Calculated properties

formula  symmetry  case  functional  remark  result
monoclinic HfO2  -  S-on-O substitution paired with a Sc-on-Hf substitution, charge +1, on the O site with 3 Hf at 2.04 to 2.14 Å, atom: Sc with 6 O at 2.02 to 2.29 Å and 1 S at 2.46 Å, part of the defect  HSE06 ΔSCF on r2SCAN geometries  such values missed their lab check, which had only other elements  Sc 2p core-level binding energy shift relative to substitutional Sc on the Hf site in charge state -1 0.20 eV
diffusion of the pair of substitutional Cl and a vacancy on Ru sites along the Σ9 (221)[1-10] symmetric tilt grain boundary in CsCl-type RuAl  -  -  r²SCAN  not checked against measurements  energy barrier to migration along [1-10] 2.75 eV; energy barrier to migration along [11-4] 4.26 eV; lowest-direction migration energy relative to bulk 0.46 eV; migration barrier in the easiest direction minus the bulk's, plus the segregation energy -2.51 eV
clean w-ZnO(10-10)  -  reaction SiH3(NiPr2) → SiH3* + NiPr2* (dissociative adsorption), 1.34 nm² cell  rev-vdW-DF2//r2SCAN+rVV10  not checked against measurements; charge probably enters the slab's conduction band, so it's sensitive to the k-mesh and method  reaction energy relative to the separated reactants, product at the best site found -1.12 eV
α-Al2O3  R-3c  La-on-Al substitution paired with a La-on-Al substitution, charge +1, spin 1/2, about C1 symmetry, nucleus: La with 10 O at 2.15 to 3.01 Å, part of the defect, 4.11 Å from the atom with the most spin  DD-PBE0 on HSE06 geometries  -  integrated spin magnetization in the atom's Voronoi volume 0.027 electrons
4H-SiC  P63mc  Re on Si's site, 4H polytype, charge 0, spin 1/2, on the hexagonal site of Si, about Cs symmetry, nucleus: Si with 4 C at 1.88 to 1.89 Å, 3.13 Å from the atom with the most spin  DD-PBE0 on HSE06 geometries  a mean over unlike nuclei or directions; the isotropic part lacks core polarization  ²⁹Si a_iso -51.7 MHz; b(²⁹Si) (A∥ = a + 2b) -3.34 MHz
LiF  Fm-3m  in shear on (001) along [110], other stresses relaxed  RPBE  -  true (Cauchy) shear stress when sheared by 17.5% 7.12 GPa; true (Cauchy) shear stress when sheared by 19.2% 7.06 GPa; true (Cauchy) shear stress when sheared by 21% 6.58 GPa
amorphous Si2N2O terminated with 1.7 NH2, 3.4 OH and 3.4 NH groups per nm²  -  etch step (*NH)2(*O)Si(OH) + HF(g) + HF(g) → (*NH)(*O)SiF(OH) + *NH2 + HF(g) (HF breaking the Si-N back bond, with a second HF as the proton's relay), at the Si that starts bonded to O at 1.62, O at 1.66, N at 1.70 and N at 1.73 Å, whose 1.73 Å bond breaks, 1.18 nm² cell  r2SCAN+rVV10  one patch of a glass that a learned potential made; one site of one small amorphous model; the surface is metastable, as it has a lower form  ΔZPE‡ (relative to the adsorbed state) 0.13 eV; ΔZPE (separated reactants → TS) 0.22 eV; E_coads(with ZPE) − E_coads(without ZPE) for both molecules before reaction 0.09 eV
h-BN  P6_3/mmc  C-on-N substitution paired with a Mg-on-B substitution, at the measured lattice, charge 0, C1 symmetry, atom: the defect's C, with 2 B and 1 Mg as neighbours  RPBE  -  highest local vibrational mode (LVM) frequency with only this atom allowed to move 1090 1/cm
dissociation of adsorbed HCHO into adsorbed HCO and H on CO-precovered Rh(111) (9.9 CO per nm²)  -  1.01 nm² cell  harmonic transition-state theory on RPBE//rev-vdW-DF2  the barrier may be too high, as the path starts above the reactants' lowest state; the reactant is unbound in this method, so this means little  log10 of the rate constant of the forward reaction in s⁻¹ at 200 °C 5.6; log10 of the rate constant of the forward reaction in s⁻¹ at 300 °C 6.7; log10 of the rate constant of the forward reaction in s⁻¹ at 400 °C 7.5
GaN(0001), with three Cl for every four top Ga atoms  -  one impact of a neutral 25 eV Ar atom, incident along the normal, aimed at a point 0.1 Å from the highest atom, which is Cl, on a line that passes 0.13 Å from Cl 2.1 Å above the top and 0.40 Å from Ga at the top, slab at 0 K  r2SCAN+rVV10 on r2SCAN geometries  not checked against measurements; one trajectory, not a mean; too near zero to tell its sign  total-energy difference, final state (relaxed slab, departed species at rest) minus initial state (undisturbed slab, free projectile) 0.02 eV
clean Mo(110)  -  surface Mo atom (bonded to 10 Mo, and to Cl of the adsorbate; level with the adsorbate-free surface's top heavy atom; one of 3 alike) beside intact adsorbed WOCl4, coverage 0.89 per nm²  r2SCAN ΔSCF on r2SCAN+rVV10 geometries  its lab check passed, but had no case like this; partly dissociated, with a bond stretched by over 18%; at best metastable, as a reacted form is lower  EB(Mo 3d5/2) (EF = 0, calibrated to one experimental line) 227.80 eV; Mo 3d5/2 CLS relative to the substrate component -0.10 eV; initial-state part of BE(Mo 3d5/2) − BE(substrate Mo 3d5/2) 0.02 eV; relaxation contribution to the Mo 3d5/2 chemical shift with respect to the substrate peak -0.12 eV
Si0.5Ge0.5(100) with every dimer's Si capped by OH and its Ge by H, the OH groups on alternate sides of the row  -  band of the umbrella of CH3 bonded to Si (3 modes per cell) at the reacting site after the step O-H* + SiMe3(NMe2) → O-SiMe3* + HNMe2, 1.2 nm² cell  GGA-PBEsol  not checked against measurements; one random arrangement of the alloy; the product may have lower forms  infrared intensity per cell for polarization perpendicular to the surface 35 km/mol
quartz (SiO2)  P3_221  Zr-on-Si substitution paired with an O-site vacancy, in its lowest form at each charge  DD-r2SCAN  the supercell may bias an open shell's anisotropy; not checked against measurements  sensitivity of the defect formation energy to biaxial tensile strain in the (001) plane, charge state -1, electron chemical potential at the VBM -76 meV/%; lowest slope of formation energy vs. tensile strain among defect orientations, uniaxial stress along [100], charge -1, Fermi level at the valence band maximum -58 meV/%; upper limit over orientations of the formation energy vs. tensile strain slope, uniaxial stress along [100], charge -1, Fermi energy at the valence band edge -4 meV/%
reaction Cu(hfac)(vtms)* → Cu(vtms)* + hfac* on Al-terminated θ-CuAl2(001) precovered with 1.6 CH3CH(CH2)CH3 per nm²  -  1.83 nm² cell, hfac: hexafluoroacetylacetonate, vtms: vinyltrimethylsilane, SiC5H12  rev-vdW-DF2  this method missed its lab check on clean surfaces' barriers; the layer has a lower arrangement that the search missed; the clean surface's value is doubtful  ΔETS relative to the clean surface (gas-phase reference for both) -0.14 eV
thermal ALD cycle Ni(Me-amd)2 → AlCl3 → H2 for NiAl on the Al-terminated (100) face of NiAl  -  doses: 10 Pa for 2 s then 100 Pa for 10 s then 100 Pa for 10 s, with 5 s purges, Me-amd: N,N'-dimethylacetamidinate  a mean-field microkinetic model on r2SCAN+rVV10//rev-vdW-DF2 (worse than guessing on published processes)  this model missed its lab check; growth from the precursor alone may be false; the precursor already loosens a ligand as it lands; the model has no sink for the precursor's carbon, so any that stays limits growth; self-limited growth, off the film's composition, with solid AlN favoured; growth that counts as self-limited may still rise with the dose  net areal density of Al atoms added per cycle at 400 °C 0.43 atoms/nm²; net areal density of Ni atoms added per cycle at 400 °C 0.66 atoms/nm²
amorphous In-Zn-O with In:Zn = 1:1  -  O atom (bonded to 4 Zn; 2.88 Å from the defect) at an O vacancy holding two H (charge 0; as two H on metals; the missing O was bonded to 3 In; nearest metals In at 1.9 Å, In at 2.3 Å, In at 2.4 Å, Zn at 3.2 Å and Zn at 3.3 Å)  HSE06 on r2SCAN geometries  such values missed their lab check; a learned potential made the glass; includes a lasting rearrangement of the glass  ¹⁷O quadrupolar coupling constant C_Q 3.07 MHz
O dangling bond (backed by one Hf) near the interface of amorphous HfO2 on monolayer MoS2  -  1.4 Å into the amorphous HfO2 from interface 1, total charge 0, reaction: O-H + H′2 → O-H′ + HH′  HISS  one path at one site in one model; not checked against measurements  initial-state energy EIS referenced to the isolated neutral passivated dangling bond and H2(g) 0.38 eV; final-state energy relative to the isolated neutral passivated site and gas-phase H2 0.38 eV
Mo3Al  Pm-3n  Pt migration by the vacancy mechanism, on Mo's site, paired with a vacancy of Mo  RPBE on r2SCAN geometries  the same calculation in r2SCAN missed its lab check; an upper bound  diffusion activation energy at constant vacancy concentration 2.27 eV
diamond-cubic Ge  Fd-3m  C on Ge's site next to a vacancy of Ge, at the measured lattice, charge -1, spin 1/2, about Cs symmetry, nucleus: Ge with 4 Ge at 2.44 to 2.48 Å, 3.55 Å from the atom with the most spin, mean of 2 alike  PBEsol on HSE06 geometries  sensitive to the k-mesh  integrated spin magnetization in the atom's Voronoi volume 0.035 electrons
ZnO (P63mc) with Cd on 1.39% of the Zn sites (5.9×10²⁰ cm⁻³)  -  periodic array of neutral dopants, at the undoped r2SCAN lattice, no spin-orbit coupling  TASK on r2SCAN geometries  not checked against measurements  free carriers per dopant in the host bands 0.00
4-atom zinc cluster supported on monolayer PtSe2 in the 1T phase  -  lowest flat-lying form  r2SCAN+rVV10  the flat form isn't level  r_min(Zn-Zn) within the cluster 2.48 angstrom; minimum distance to surface Se atoms 2.69 angstrom; Q_Bader of the cluster 0.90 e; cluster-projected net spin moment, Hirshfeld scheme 0.0 μ_B; metal–support adhesion energy of the whole cluster, with the free cluster held in its adsorbed shape (positive if bound) 1.84 eV
amorphous In-Ga-Zn oxide (In:Ga:Zn = 5:1:6)  -  In atom (neighbours O at 2.06, 2.07, 2.11, 2.16 and 2.33 Å; nearest metal In at 3.02 Å; 4.61 Å from the defect) at an O vacancy holding one H (charge 0; as H on metal; the missing O was bonded to 1 In, 1 Ga and 1 Zn; nearest metals Zn at 1.7 Å, Ga at 1.8 Å, In at 2.3 Å, Zn at 3.4 Å and Zn at 3.5 Å)  LAK on r2SCAN geometries  not checked against measurements; a learned potential made the glass; it may ionize in a larger cell; the isotropic part lacks core polarization; this form is never the stable one in HSE06  isotropic hyperfine interaction with the indium-115 nucleus 46.1 MHz; ¹¹⁵In HFCC (smallest-magnitude principal component) 45.3 MHz; principal value of A(¹¹⁵In) with the second-largest magnitude 45.8 MHz; principal ¹¹⁵In hyperfine coupling constant of greatest magnitude 47.2 MHz
Si3Ge (P-4m2) with P on 1.04% of the Si sites (3.8×10²⁰ cm⁻³)  -  ordered alloy, periodic array of neutral dopants, site beside 4 Si, at the undoped r2SCAN lattice, site symmetry -42m, no spin-orbit coupling  r²SCAN  the same calculation in HSE06 missed its lab check; another form is close in energy, and other methods may prefer it  computed change in the gap between the host-like VBM and CBM on doping 0.001 eV
acetylacetone (enol) adsorbed on β-Si3N4(0001) with 6.0 Cl and 6.0 NH per nm²  -  coverage 0.67 per nm², intact  rev-vdW-DF2//r2SCAN+rVV10  not checked against measurements  ΔE_ads (negative means binding) -0.37 eV
amorphous Ga-Zn-O with Ga:Zn = 1:5  -  O atom (of those within 4 Å) whose 1s level changes most at an O vacancy (charge +2)  HSE06 ΔSCF on r2SCAN geometries  not checked against measurements; a learned potential made the glass; some sites include a lasting rearrangement of the glass  1σ width of the O 1s core-level shift (CLS) distribution for 29 sites 0.49 eV
Si-O bond breaking by H3PO4(aq) in SiO2 modeled as a Si(OH)2F-OSi(OH)3 cluster  -  2 further explicit waters, etchant at 1 mol/L, associative path  r2SCAN-D4/SMD//B3LYP-D4  this method missed its lab check; the change with temperature is unreliable  log10 of the per-bond transition state theory rate in s⁻¹ at 80 °C in 1 M etchant 5.3; log10 of the per-bond transition state theory rate in s⁻¹ at 160 °C in 1 M etchant 4.7
diamond cubic Si  Fd-3m  vacancy paired with Li in an interstitial position, charge +1, spin 1, about C3v symmetry, nucleus: Si with 4 Si at 2.35 to 2.36 Å, 5.78 Å from the atom with the most spin, mean of 6 alike  HSE06  the isotropic part lacks core polarization  ²⁹Si a_iso -3.45 MHz; b(²⁹Si) (A∥ = a + 2b) -1.05 MHz
MgO  Fm-3m  Ti on Mg's site next to a vacancy of O, charge 0, spin 1, about C4v symmetry  DD-PBE0 on HSE06 geometries  -  summed spin population Σρ(Mg) 0.12 electrons; summed spin population Σρ(O) 0.20 electrons; summed spin population Σρ(Ti) 1.68 electrons
amorphous oxide with a metal composition of In:Ga:Zn = 1:3:2  -  Ga atom (bonded to 5 O; to 4 O without the defect; 2.38 Å from the defect) at interstitial H (charge -1; as a hydroxyl; nearest metals Ga at 2.4 Å, Ga at 2.7 Å, Ga at 2.7 Å, In at 2.7 Å and In at 2.8 Å)  LAK on r2SCAN geometries  such values missed their lab check; a learned potential made the glass; metals trap two of the electrons, and in HSE06 such forms are almost never as stable as charge +1  NQCC C_Q for Ga-71 -12.2 MHz
gaseous Ti(C15H39N4Si3)(NHtBu) (C15H39N4Si3 has SMILES C[Si](C)(C)[N-]CCN(CC[N-][Si](C)(C)C)CC[N-][Si](C)(C)C)  -  from the crystal with space group Cc, 2 formula units per primitive cell, hypothetical packing copied from the Zr analogue, an ordered model of a disordered crystal  r2SCAN on an unrelaxed geometry taken from a crystal  -  energy gap E(S = 1) − E(S = 0) 199 kJ/mol
HCOOH adsorbed on hydroxylated rutile SnO2(110), with 4.7 terminal OH and 4.7 bridging OH per nm²  -  coverage 0.78 per nm², intact  rev-vdW-DF2//r2SCAN+rVV10  not checked against measurements; depends on the slab's thickness  ΔE_ads (negative means binding) -0.64 eV
Be_Ta substitutional defect in amorphous Ta40W35Si25  -  mean over sites  r²SCAN  not checked against measurements; a learned potential made the glass; only 2 sites gave a value; sites were chosen for an easy hop of the host's atom  Eb(solute–V_Ta), neighbouring pair, positive for attraction -0.13 eV; hopping barrier to a neighbouring vacant Ta site 0.26 eV; ΔEa vs Ta self-diffusion, vacancy hop (barrier difference − binding) -0.55 eV